Computed values

| Crystal | Case | Functional | Remark | Saddle-point energy relative to the isolated reactants [eV] | Barrier height measured from the adsorbed state [eV] |
|---|---|---|---|---|---|
| a-SiO$_2$ (4.1 OH/nm²) | reaction O-[C3H9Si]* + Ru(dmpd)2 → O-Ru(dmpd)* + [C3H9Si]dmpd (Ru(dmpd)2 = bis(2,4-dimethylpentadienyl)ruthenium) at a full inhibitor layer of (dimethylamino)trimethylsilane (bound by SiMe3(NMe2) + H* → SiC3H9* + C2H7N; 2.8 per nm²), less one molecule per cell,, 1.45 nm² cell | optB88-vdW//r2SCAN+rVV10 | not checked against measurements; from a constrained structure, not a true saddle; one patch of a glass that a learned potential made; the slab has a lower form | 1.85 | 2.87 |